DFT results

At the r2SCAN + T-matrix and Boltzmann transport level, interstitial Fe in rutile SnO2 (space group P42/mnm) (charge +2, 4 unpaired electrons, no free-carrier scattering, 1e20 defects/cm³, averaged over directions) (remark: this method missed its lab check on dopants that give free carriers; the defect's scattering is probably a little low; leaves out scattering by the defect's spin or reorientation) shows a lattice thermal conductivity at 300 K with defect scattering from force-constant changes only (defect mass neglected) of 31.7 W/m·K. According to HSE06, an Al–Ga defect pair (Al_{Ge}–Ga_{Ge}) in argutite (GeO2) (charge -1, spin 1/2, about Cs symmetry, nucleus: Ge with 6 O at 1.86 to 1.93 Å, 3.32 Å from the atom with the most spin) has an e²qQ/h of ⁷³Ge of -22.9 MHz, an EFG asymmetry parameter η of 0.69, an integrated spin magnetization in the atom's Voronoi volume of -0.001 electrons and an atomic p spin population ρp (PAW sphere) of -0.001 electrons. At the r2SCAN+rVV10 level, single-layer SnS-type Sn2STe with upper Sn/S and lower Sn/Te atoms (in a form with the polar displacement turned along the zigzag axis, on the polar form's lattice) (remark: not checked against measurements; the gap closes away from the polar form, so it's sensitive to the k-mesh) shows an E_tot w.r.t. the polar form of 183.79 meV per 4-atom cell. According to r2SCAN, a pair made of a vanadium-for-Si substitution and interstitial C in 4H-SiC (4H polytype, charge 0, Cs symmetry, local vibrational mode: the highest of 3, mainly a stretch of C-C) has a harmonic isotopic shift Δν relative to ¹²C on ¹³C labeling of the defect's C atom of -34.0 cm-1 and a harmonic frequency shift on substituting ¹³C for ¹²C at a neighbouring site 1.35 Å from the defect C atom of -23.0 cm-1. According to PBEsol on HSE06 geometries, a B–Cd defect pair (B_{Ga}–Cd_{Ga}) in wurtzite GaN (charge 0, spin 1/2, about C1 symmetry, nucleus: B with 4 N at 1.61 to 1.67 Å, part of the defect, 1.61 Å from the atom with the most spin) has a ¹¹B isotropic HFCC of -10.2 MHz, a dipolar hyperfine coupling T of ¹¹B (A∥ = a_iso + 2T) of 0.98 MHz and an integrated spin magnetization in the atom's Voronoi volume of -0.003 electrons. At the ωB97X-D3(BJ) level, gaseous CoCp(CO)(NCMe)⁺ (doublet, cation of: (acetonitrile)(carbonyl)(cyclopentadienyl)cobalt) shows a Co Hirshfeld charge of 0.20 e, a q_Hirshfeld(Cp) of 0.31 e, a Hirshfeld charge on the CO ligand of 0.16 e, a Hirshfeld partial charge on the CH₃CN ligand of 0.32 e, a net Hirshfeld spin population at the Co site of 0.97 and a cyclopentadienyl ligand spin population from Hirshfeld analysis of 0.01. According to HISS, a Si–H defect pair (Si_{N}–H_{i}) in beta-Si3N4 (on the N site with 3 Si neighbours at a mean 1.73 Å, net spin 0 μB at charge +2 and 1 μB at charge +1, in a metastable form at charge +1) (remark: one charge is never the lowest (negative U); the pair isn't bound at some charges) has a mass-weighted displacement ΔQ between charge states +2 and +1 of 2.29 amu^½ Å and a maximum ionic displacement between the +2 and +1 charge states of 0.34 Å. At the HSE06 ΔSCF on r2SCAN+rVV10 geometries level, a Cl atom (in Cl2Hf; bonded to Hf, and to Hf of the surface; accepting an H bond from O) of the adsorbed product of the step O-H* + O-HfCl3* → (O)2HfCl2* + HCl (earlier: HfCl4 binds at O-H and loses Cl as HCl) on OH-terminated m-HfO2(001) (7.6 bridging OH nm⁻²) (coverage 0.95 per nm²) (remark: its lab check passed, but had no case like this; the product may have lower forms) shows a Cl 2p3/2 BE (vs. E_vac of the adsorbate-free surface, one-point calibration to experiment) of 204.13 eV. According to RPBE, diffusion of the pair of substitutional P and a vacancy on Si sites along the (113) twin boundary in C54 TiSi2 (with a the shortest axis and c the longest) (remark: not checked against measurements) has a migration energy along [1-10] of 1.18 eV, a lowest-direction migration energy relative to bulk of 0.58 eV and a migration barrier in the easiest direction minus the bulk's, plus the segregation energy of -1.08 eV. At the PBEsol level, the band of the free N-H stretch of weakly hydrogen-bonded NH2 bonded to Hf and Si (one mode per cell) at the reacting site after the step N-H* + HfCl4 → N-HfCl3* + HCl on NH2-terminated α-cristobalite SiO2(101) (4.9 NH2/nm²) (1.6 nm² cell) (remark: such values missed their lab check in r2SCAN+rVV10; one of several forms of this termination; the product may have lower forms) shows a harmonic frequency of 3429 cm-1. According to r2SCAN, a Zn atom (bonded to 4 O; 3.79 Å from the defect) at interstitial H (charge -1; as a hydroxyl; nearest metals Zn at 2.0 Å, Zn at 2.3 Å, Zn at 2.5 Å, Zn at 2.5 Å and Zn at 2.8 Å) in amorphous In-Zn mixed oxide with a molar In-to-Zn ratio of 1:5 (remark: such values missed their lab check; a learned potential made the glass; it may ionize in a larger cell; metals trap two of the electrons, and in HSE06 such forms are almost never as stable as charge +1) has a C_Q(⁶⁷Zn) of 23.9 MHz and an EFG asymmetry parameter η of 0.66. At the rev-vdW-DF2 level, Rh(C2H4)2(acetylacetonate) adsorbed on the Rh(211) surface pre-covered by 5.6 CH3 species per nm² (1.78 nm² cell, acac: acetylacetonate) shows a longest C-O bond length in the adsorbate of 1.36 Å.